First-principles data

## orthorhombic GdGaO3 (gadolinium gallium oxide) [Pnma]
harmonic phonons in HSE06 (as a correction to r2SCAN's, with PBEsol's Born charges) results
root-mean-square displacement of Ga along one axis at 298 K by HSE06: 0.06 Å
mean frequency of Ga's vibrations by HSE06: 239 cm⁻¹